crystal & space group & case & functional & average volume per atom [Å^3/atom] \\
\hline
Cd2STe & R3m & R3m order with 38% unlike pairs & r²SCAN & 30 \\